Computed values

C6H18Cr2N12 in R-3, No. 148, pressurized to 4 GPa; r²SCAN; largest local spin magnetic moment μ_spin 2.667 μ_B
ZrFeRhGa in F-43m, No. 216; PBEsol; volume 14.4 Å³/atom
MgCu2TiTe4 in I-42m, No. 121; WC (remark: without LO-TO splitting); highest-frequency Γ mode without LO–TO splitting 295 cm^-1
CrV2MoN4 in P-3m1, No. 164, P-3m1 configuration, 9% heteroatomic pairs; AM05; electronic density of states near the Fermi level (within about 0.4 eV) 0.465 states/eV per atom